Computed values

crystal, space group, system, theory, remark, result
WCo3, Pm-3m, "neutral C interstitial, 32-atom cell", PBE, doubtful, net spin moment of the cell 1.512 μB
ordered Ge0.5Si0.5O2, C222_1, "silver atom occupying a silicon lattice site, sublattice concentration 1/4", RPBE, -, net spin moment of the cell 1 μB; largest spin moment on one atom 0.128 μB
PbFCl, P6_3/mmc, "oxygen atom occupying a fluorine lattice site, x_O = 12.5%", LDA, -, net spin moment of the cell 1 μB; largest spin moment on one atom 0.854 μB
ordered Ge0.9Si0.1, Cm, "neutral hydrogen at an interstitial site, supercell of 30 atoms", PBE, doubtful, net spin moment of the cell 0.330 μB; largest spin moment on one atom 0.051 μB
BN, Cmc2_1, "neutral nitrogen vacancy defect, 32-atom simulation cell, +1% equibiaxial strain parallel to (11-20)", LDA, -, net spin moment of the cell 1 μB; largest spin moment on one atom 0.172 μB
ordered WS1.5Te0.5, P3m1, "neutral tungsten vacancy defect (next to 6 S), supercell of 24 atoms", rev-vdW-DF2, "doubtful: the moment doesn't fit the electron count, so bands are partly filled on this k-mesh", net spin moment of the cell 0.678 μB; largest spin moment on one atom 0.085 μB
ordered AlP0.75As0.25, R3m, "germanium atom occupying a phosphorus lattice site (site 2 of 3), sublattice concentration 1/12", r2SCAN, "doubtful: the moment doesn't fit the electron count, so bands are partly filled on this k-mesh", net spin moment of the cell 0.781 μB; largest spin moment on one atom 0.194 μB
tetragonal TlInSe2, -, "magnesium atom occupying a thallium lattice site, x_Mg = 25%", PBE, -, net spin moment of the cell 0.945 μB; largest spin moment on one atom 0.059 μB
Al6P2NAs3, P31m, "erbium atom occupying an aluminum lattice site (site 1 of 3), sublattice concentration 1/18", r2SCAN, -, net spin moment of the cell 3 μB; largest spin moment on one atom 2.915 μB
Li2CN2, I4/mmm, "sulfur atom occupying a nitrogen lattice site, sublattice concentration 1/18", PW91, "doubtful: the moment doesn't fit the electron count, so bands are partly filled on this k-mesh", net spin moment of the cell 0.827 μB; largest spin moment on one atom 0.219 μB
Ga4Al3PAs6, R3m, "germanium atom occupying a gallium lattice site (site 1 of 4), x_Ge = 25%", PBEsol, doubtful, net spin moment of the cell 0.080 μB; largest spin moment on one atom 0.024 μB
Pb4CdSnTe6, P-3m1, "In substituting for Pb (site 2 of 2), 1 in 12", LDA, doubtful, net spin moment of the cell 0.146 μB; largest spin moment on one atom 0.018 μB
ordered Ge1.5Si1.5N4, Pm, "aluminum atom occupying a silicon lattice site (site 2 of 3), sublattice concentration 1/6", PBEsol, "doubtful: the moment doesn't fit the electron count, so bands are partly filled on this k-mesh", net spin moment of the cell 0.686 μB; largest spin moment on one atom 0.130 μB
GaAl2Sb3, P3m1, "neutral Sb vacancy (next to 3 Al and 1 Ga), 24-atom cell", HSE06, doubtful, net spin moment of the cell 0.500 μB; largest spin moment on one atom 0.032 μB
Sc2O3, R-3c, "tin atom occupying a scandium lattice site, x_Sn = 25%", PBE, "doubtful: the moment doesn't fit the electron count, so bands are partly filled on this k-mesh", net spin moment of the cell 0.683 μB; largest spin moment on one atom 0.180 μB
BaSrTi2O6, I4mm, "F substituting for O (6-fold site), 1 in 24", PBEsol, doubtful, net spin moment of the cell 0.454 μB; largest spin moment on one atom 0.056 μB